First-principles data

1. amorphous InGaZnO4 of low density (4.75 g/cm³), In atom (neighbours O at 2.09, 2.14 and 2.31 Å; nearest metal Ga at 3.15 Å; 3.17 Å from the defect) with the most spin in its sphere at an O vacancy holding one H (charge 0; as H on metal; the missing O was bonded to 2 In and 1 Ga; nearest metals Ga at 1.6 Å, In at 2.3 Å, In at 3.2 Å, Ga at 3.3 Å and In at 3.6 Å): HSE06 on r2SCAN geometries (remark: a learned potential made the glass; this form is never the stable one in HSE06) Ns↑ − Ns↓ in the atom's PAW sphere 0.281 electrons, p-orbital spin population in the atom's PAW sphere 0.059 electrons, d-orbital spin population in the atom's PAW sphere 0.006 electrons